Simulation summary

rev-vdW-DF2 run on cyclo[CHCHCHCHCHCHCHCH] adsorbed on Cu(111) finished: shortest C-Cu distance (adsorbate C, surface Cu) = 2.24 Å, longest carbon-carbon bond length in the adsorbate = 1.44 Å